Calculated properties

Task: estimate the DFT-LDA result for Cs₂Rb₂PI (#166) (remark: without LO-TO splitting).
Answer: highest Γ-point phonon frequency 185 1/cm

Q: What does PBE+D3 give for AlB₃N₄ (#44) (at 3 gigapascals) (remark: doubtful)?
A: The hole effective mass (harmonic mean over directions) is 1.193 m_0.